We ran r²SCAN on TiSi(001) film on Si(111) substrate, Y on the Ti site at the interface (1.95×10¹⁴ per cm²) (remark: an idealized interface; this method failed its lab check) and found that its change in n-type Schottky barrier height (doped − undoped) is 0.07 eV. When B in place of Si at the interface of ZrSi(001) on Si(111) (1.95×10¹⁴ per cm²) is calculated with HSE06 (remark: a nearly equal site gives another shift; a lone dopant may differ; an idealized interface; the same calculation in r2SCAN failed its lab check), the change in n-type Schottky barrier height (doped − undoped) is 0.58 eV. We ran r²SCAN on As in place of Si at the interface of CoSi(001) on Si(001) (1.35×10¹⁴ per cm²) (remark: a nearly equal site gives another shift; an idealized interface; this method failed its lab check) and found that its change in n-type Schottky barrier height (doped − undoped) is -0.17 eV. When interfacial nitrogen impurity on silicon lattice sites, epitaxial CoSi₂(111) on Si(111), type A (1.95×10¹⁴ per cm²) is calculated with HSE06 (remark: another sort of site lies lower; an idealized interface; the same calculation in r2SCAN failed its lab check), the change in n-type Schottky barrier height (doped − undoped) is 0.23 eV. We ran HSE06 on Ga on the shared Ge/Si sublattice at the interface of PtSi(110) with Si₀.₅Ge₀.₅(111) (1.25×10¹⁴ per cm²) (remark: the Fermi level reaches a band edge; an idealized interface; the same calculation in r2SCAN failed its lab check) and found that its change in n-type Schottky barrier height (doped − undoped) is -0.02 eV. When As_Si at the PtSi(110)/Si(111) interface (0.65×10¹⁴ per cm²) is calculated with r²SCAN (remark: a nearly equal site gives another shift; the Fermi level reaches a band edge; an idealized interface; this method failed its lab check), the change in n-type Schottky barrier height (doped − undoped) is -0.21 eV. When In_Ge at the NiGe(101)/Ge(111) interface (1.79×10¹⁴ per cm²) is calculated with r²SCAN (remark: the Fermi level reaches a band edge; an idealized interface; this method failed its lab check), the change in n-type Schottky barrier height (doped − undoped) is 0.08 eV. We ran HSE06 on B_Si at the ZrSi₂(010)/Si(001) interface (1.69×10¹⁴ per cm²) (remark: a lone dopant may differ; an idealized interface; the same calculation in r2SCAN failed its lab check) and found that its change in n-type Schottky barrier height (doped − undoped) is 0.35 eV. We ran r²SCAN on TiSi(010) film on Si(110) substrate, Mo on the Ti site at the interface (0.8×10¹⁴ per cm²) (remark: an idealized interface; this method failed its lab check) and found that its change in n-type Schottky barrier height (doped − undoped) is 0.00 eV. We ran HSE06 on In_Si at the Sc₃Si₅(11-20)/Si(001) interface (1.12×10¹⁴ per cm²) (remark: an idealized interface; the same calculation in r2SCAN failed its lab check) and found that its change in n-type Schottky barrier height (doped − undoped) is 0.21 eV. We ran r²SCAN on TiSi(001)/Si(111), Cl interstitial at the interface (1.95×10¹⁴ per cm²) (remark: another sort of site lies lower; a lone dopant may differ; an idealized interface; this method failed its lab check) and found that its change in n-type Schottky barrier height (doped − undoped) is -0.16 eV. When P_Si at the ZrSi₂(010)/Si(001) interface (1.69×10¹⁴ per cm²) is calculated with HSE06 (remark: an idealized interface; the same calculation in r2SCAN failed its lab check), the change in n-type Schottky barrier height (doped − undoped) is -0.05 eV. When substitutional Be on the In site at the Au(001)/InP(001) interface (1.43×10¹⁴ per cm²) is calculated with HSE06 (remark: an idealized interface; the same calculation in r2SCAN failed its lab check on Si and Ge), the change in n-type Schottky barrier height (doped − undoped) is 0.51 eV. We ran r²SCAN on Er dopant on the interfacial Co site of the CoSi₂(001)/Si(001) contact, sevenfold interface structure (0.84×10¹⁴ per cm²) (remark: another sort of site lies lower; an idealized interface; this method failed its lab check) and found that its change in n-type Schottky barrier height (doped − undoped) is -0.18 eV. When Si(001)/Pt₂Si(001) heterointerface with P atoms occupying Si sites (1.69×10¹⁴ per cm²) is calculated with r²SCAN (remark: the Fermi level reaches a band edge; an idealized interface; this method failed its lab check), the change in n-type Schottky barrier height (doped − undoped) is -0.19 eV. We ran r²SCAN on In_Si at the ZrSi₂(010)/Si(001) interface (1.69×10¹⁴ per cm²) (remark: an idealized interface; this method failed its lab check) and found that its change in n-type Schottky barrier height (doped − undoped) is 0.06 eV.